First-principles data

the reactant complex of the gas-phase protolysis Ta((CH3)3CN)(N(CH3)2)3 + H2O2 → Ta((CH3)3CN)(N(CH3)2)2(OOH) + HN(CH3)2 (singlet) was studied in ωB97X-D3(BJ), where its Ta-N bond length (bond that breaks during the reaction) equals 2.11 Å, its Mayer bond order (MBO) of the Ta–N bond cleaved during the reaction equals 0.77, its H-O bond length (bond that breaks during the reaction) equals 1.04 Å, its Mayer bond order (MBO) of the H–O bond cleaved during the reaction equals 0.81, its Ta–O distance (bond formed in the reaction) equals 2.54 Å and its Mayer bond order for the tantalum–oxygen bond established in the course of the reaction equals 0.25.